SevenNet-l3i5 (machine-learned potential) run on NaAg3VTe4 in #215 finished: ΔH_f = -0.31 eV atom⁻¹
DFT-r2SCAN run on RuPd3Co2Si3 in Amm2 finished: ΔH_f = -0.45 eV atom⁻¹
vdW-DF-cx run on MgSnSTe in Amm2 (remark: doubtful: it includes the strain energy of another functional's geometry) finished: ΔH_f = -0.73 eV atom⁻¹
PET-OMAD-S (machine-learned potential) run on MgAg2Sn in #123 finished: ΔH_f = -0.15 eV atom⁻¹
PET-OMat-S (machine-learned potential) run on Sc2GeSe4 in #2 finished: ΔH_f = -1.23 eV atom⁻¹
PET-OMat-S (machine-learned potential) run on Hf4ZrIr5 in #123 finished: ΔH_f = -0.90 eV atom⁻¹
DFT-PBEsol run on Na4TeO5 in #79 finished: ΔH_f = -1.53 eV atom⁻¹
DFT-HSE06 run on NbPdNO in #129 finished: ΔH_f = -0.36 eV atom⁻¹
BLYP run on TaRuCu3Pt in #9 (remark: doubtful: it includes the strain energy of another functional's geometry) finished: ΔH_f = 0.00 eV atom⁻¹
DFT-HSE06 run on SrPt2SbGe in P4/nmm (remark: doubtful: it includes the strain energy of another functional's geometry) finished: ΔH_f = -0.87 eV atom⁻¹
TPSS run on Zr4Co7Ge6 in #229 (remark: doubtful: it includes the strain energy of another functional's geometry) finished: ΔH_f = -0.66 eV atom⁻¹
PET-OMat-S (machine-learned potential) run on CaSnS2 in #129, initially P21/m finished: ΔH_f = -1.28 eV atom⁻¹
SevenNet-0+D3(BJ) (machine-learned potential) run on Mg2Hg3Zn2Te7 in #160 finished: ΔH_f = -0.38 eV atom⁻¹
DFT-PBEsol run on Au2CuSn in #225 finished: ΔH_f = -0.03 eV atom⁻¹
LAK run on CoPtAs in #129 (remark: doubtful: it includes the strain energy of another functional's geometry) finished: ΔH_f = -0.01 eV atom⁻¹
DFT-PBEsol run on FeCoPd4Cu10 in #12 finished: ΔH_f = 0.07 eV atom⁻¹
PET-OMAD-S (machine-learned potential) run on ZrTa3C4 in #12 finished: ΔH_f = -0.80 eV atom⁻¹
MS1 run on La2Rh4Si4ON in #123 (remark: doubtful: it includes the strain energy of another functional's geometry) finished: ΔH_f = -1.29 eV atom⁻¹
SevenNet-l3i5 (machine-learned potential) run on Mn2PdIn in #216 finished: ΔH_f = -0.02 eV atom⁻¹
PET-OMat-S+D3(BJ) (machine-learned potential) run on La2PbI2 in #166 finished: ΔH_f = -1.30 eV atom⁻¹
HSE06+D3(BJ) run on C8H24Cl2CuN4O8 in P-1 (remark: doubtful: it includes the strain energy of another functional's geometry) finished: ΔH_f = -0.21 eV atom⁻¹
mBEEF run on BeCu2ZrS4 in #1 (remark: doubtful: it includes the strain energy of another functional's geometry) finished: ΔH_f = -0.95 eV atom⁻¹
r2SCAN+rVV10 run on Sr2HfMoO6 in #225 (remark: doubtful: it includes the strain energy of another functional's geometry) finished: ΔH_f = -3.19 eV atom⁻¹
DFT (LDA) run on In2Pb in #225 finished: ΔH_f = 0.14 eV atom⁻¹
DFT-r2SCAN run on IrAsF6 in #148 finished: ΔH_f = -1.75 eV atom⁻¹
DFT-PBEsol run on Co2PdNi4 in #107 finished: ΔH_f = 0.04 eV atom⁻¹
SCAN+rVV10 run on FeCo3Pd in #44 (remark: doubtful: it includes the strain energy of another functional's geometry) finished: ΔH_f = -0.02 eV atom⁻¹
PET-MAD-S 1.6 (machine-learned potential) run on HfPd2Cu in #123 finished: ΔH_f = -0.59 eV atom⁻¹
DFT-PBEsol run on AgCuIn in P-6m2 finished: ΔH_f = 0.06 eV atom⁻¹
DFT-PBEsol run on ScAlO3 perovskite in #62 finished: ΔH_f = -3.40 eV atom⁻¹
DFT-r2SCAN run on CeMnFeGe2 in I-4m2 (remark: doubtful) finished: ΔH_f = -0.48 eV atom⁻¹
SevenNet-l3i5 (machine-learned potential) run on Be2HgZn2Se5 in #160 finished: ΔH_f = -0.58 eV atom⁻¹